Formula & Case & Functional & Remark & Offset of the highest occupied level from that of the polar Pca2_1 film, aligned at the anions [eV] & ΔE_CBM vs polar Pca21 film (anion alignment) [eV] \\
\hline
beryllium-doped ZrO2 in the polar Pca2_1 phase, Be on 3.12% of cation sites with compensating V_O on 1.56% of O sites & in-plane lattice fixed to the polar phase's (001) plane at 0% biaxial strain, most stable orientation of this phase, one Zr31BeO63 special quasirandom structure & HSE06 on r²SCAN+rVV10 geometries & not checked against measurements & 0.00 & -0.02 \\